First-principles data

We ran TASK on interstitial H near the interface of HfO2/SiO2 on Si0.75Ge0.25(001) strained to Si (0.6 Å into the amorphous SiO2 from interface 4, the lower (001) face of Si0.75Ge0.25 against SiO2, bonded to 2 Si at charge +1, bonded to 1 Si at charge -1) (remark: one site in one model; its depth differs with its charge; the same calculation in HSE06 missed its lab check) and found that its effective correlation energy U (charge 0) is 0.90 eV.

We ran RPBE ΔSCF on r2SCAN+rVV10 geometries on a C atom (in C11H19O2; bonded to H and 2 C) of reacted 2,2,6,6-tetramethyl-3,5-heptanedione (enol) (split into C11H19O2 (on Mo) and H (on O)) on Mo(110)-(2×1) with 0.5 ML of O in threefold hollow sites (θ = 0.55 nm⁻²) (remark: not checked against measurements; other products may be lower) and found that its core-level C 1s binding-energy shift (relative to C bonded to H and 2 C in gaseous Hthd, after adding the adsorbate-free surface's work function) is -0.75 eV.